formula	case	functional	remark	result
isolated system of one neutral yttrium atom and one neutral xenon atom	head-on approach along the lowest potential curve found, at the stated c.m. energy	scalar-relativistic PBE0	not checked against measurements	closest-approach distance at 1 eV 2.652 angstrom; closest-approach distance at 3 eV 2.329 angstrom; closest-approach distance at 10 eV 1.975 angstrom; closest-approach distance at 30 eV 1.644 angstrom; closest-approach distance at 100 eV 1.285 angstrom; closest-approach distance at 300 eV 0.975 angstrom
isolated system of one neutral molybdenum atom and one neutral tantalum atom	head-on approach along the lowest potential curve found, at the stated c.m. energy	scalar-relativistic MP2	not checked against measurements; lacks spin-orbit coupling, which matters here; less sure, as one determinant describes the pair poorly; far from CCSD(T), as second order isn't enough	closest-approach distance at 1 eV 1.579 angstrom; closest-approach distance at 3 eV 1.549 angstrom; closest-approach distance at 10 eV 1.471 angstrom; closest-approach distance at 30 eV 1.339 angstrom
isolated system of one neutral beryllium atom and one neutral selenium atom	head-on approach along the lowest potential curve found, at the stated c.m. energy	scalar-relativistic ωB97M-V	not checked against measurements	closest-approach distance at 1 eV 1.437 angstrom; closest-approach distance at 3 eV 1.367 angstrom; closest-approach distance at 10 eV 1.214 angstrom; closest-approach distance at 30 eV 0.995 angstrom; closest-approach distance at 100 eV 0.716 angstrom; closest-approach distance at 300 eV 0.511 angstrom
isolated system of one neutral chromium atom and one neutral gallium atom	head-on approach along the lowest potential curve found, at the stated c.m. energy	scalar-relativistic ωB97M-V	not checked against measurements	closest-approach distance at 1 eV 1.964 angstrom; closest-approach distance at 3 eV 1.789 angstrom; closest-approach distance at 10 eV 1.524 angstrom; closest-approach distance at 30 eV 1.265 angstrom; closest-approach distance at 100 eV 0.991 angstrom; closest-approach distance at 300 eV 0.750 angstrom
isolated system of one neutral iodine atom and one neutral tungsten atom	head-on approach along the lowest potential curve found, at the stated c.m. energy	scalar-relativistic ωB97M-V	not checked against measurements	closest-approach distance at 300 eV 1.008 angstrom; closest-approach distance at 1000 eV 0.752 angstrom; closest-approach distance at 3000 eV 0.554 angstrom
an isolated pair of neutral Fe and Pb atoms	lowest electronic state found, head-on collision, by centre-of-mass energy	scalar-relativistic LDA	not checked against measurements	closest-approach distance at 300 eV 0.893 angstrom; closest-approach distance at 1000 eV 0.660 angstrom; closest-approach distance at 3000 eV 0.4812 angstrom
isolated system of one neutral neon atom and one neutral silicon atom	head-on approach along the lowest potential curve found, at the stated c.m. energy	scalar-relativistic PBE0	not checked against measurements	closest-approach distance at 1000 eV 0.3415 angstrom; closest-approach distance at 3000 eV 0.2086 angstrom
isolated system of one neutral yttrium atom and one neutral mercury atom	head-on approach along the lowest potential curve found, at the stated c.m. energy	scalar-relativistic ωB97M-V	not checked against measurements	closest-approach distance at 1000 eV 0.728 angstrom; closest-approach distance at 3000 eV 0.530 angstrom
isolated system of one neutral niobium atom and one neutral mercury atom	head-on approach along the lowest potential curve found, at the stated c.m. energy	scalar-relativistic ωB97M-V	not checked against measurements	closest-approach distance at 1000 eV 0.735 angstrom; closest-approach distance at 3000 eV 0.536 angstrom
isolated system of one neutral chromium atom and one neutral rhodium atom	head-on approach along the lowest potential curve found, at the stated c.m. energy	scalar-relativistic Hartree-Fock	not checked against measurements	closest-approach distance at 3 eV 1.934 angstrom; closest-approach distance at 10 eV 1.568 angstrom; closest-approach distance at 30 eV 1.279 angstrom; closest-approach distance at 100 eV 1.021 angstrom; closest-approach distance at 300 eV 0.804 angstrom; closest-approach distance at 1000 eV 0.598 angstrom
isolated system of one neutral selenium atom and one neutral bromine atom	head-on approach along the lowest potential curve found, at the stated c.m. energy	scalar-relativistic Hartree-Fock	not checked against measurements	closest-approach distance at 1 eV 1.910 angstrom; closest-approach distance at 3 eV 1.801 angstrom; closest-approach distance at 10 eV 1.609 angstrom; closest-approach distance at 30 eV 1.382 angstrom; closest-approach distance at 100 eV 1.096 angstrom; closest-approach distance at 300 eV 0.836 angstrom
isolated system of one neutral fluorine atom and one neutral ruthenium atom	head-on approach along the lowest potential curve found, at the stated c.m. energy	scalar-relativistic r2SCAN	not checked against measurements	closest-approach distance at 1 eV 1.419 angstrom; closest-approach distance at 3 eV 1.367 angstrom; closest-approach distance at 10 eV 1.252 angstrom; closest-approach distance at 30 eV 1.084 angstrom; closest-approach distance at 100 eV 0.854 angstrom; closest-approach distance at 300 eV 0.658 angstrom
isolated system of one neutral hydrogen atom and one neutral sulfur atom	head-on approach along the lowest potential curve found, at the stated c.m. energy	scalar-relativistic MP2	not checked against measurements	closest-approach distance at 1 eV 0.938 angstrom; closest-approach distance at 3 eV 0.887 angstrom; closest-approach distance at 10 eV 0.774 angstrom; closest-approach distance at 30 eV 0.618 angstrom; closest-approach distance at 100 eV 0.4107 angstrom; closest-approach distance at 300 eV 0.2358 angstrom
isolated system of one neutral strontium atom and one neutral iodine atom	head-on approach along the lowest potential curve found, at the stated c.m. energy	scalar-relativistic CCSD(T)	not checked against measurements	closest-approach distance at 1000 eV 0.703 angstrom; closest-approach distance at 3000 eV 0.4946 angstrom
isolated system of one neutral boron atom and one neutral tungsten atom	head-on approach along the lowest potential curve found, at the stated c.m. energy	scalar-relativistic Hartree-Fock	not checked against measurements; lacks spin-orbit coupling, which matters here	closest-approach distance at 1 eV 1.662 angstrom; closest-approach distance at 3 eV 1.542 angstrom; closest-approach distance at 10 eV 1.310 angstrom; closest-approach distance at 30 eV 1.073 angstrom; closest-approach distance at 100 eV 0.826 angstrom; closest-approach distance at 300 eV 0.616 angstrom
isolated system of one neutral barium atom and one neutral lead atom	head-on approach along the lowest potential curve found, at the stated c.m. energy	scalar-relativistic MP2	not checked against measurements; lacks spin-orbit coupling, which matters here	closest-approach distance at 1 eV 2.458 angstrom; closest-approach distance at 3 eV 2.252 angstrom; closest-approach distance at 10 eV 1.973 angstrom; closest-approach distance at 30 eV 1.678 angstrom; closest-approach distance at 100 eV 1.343 angstrom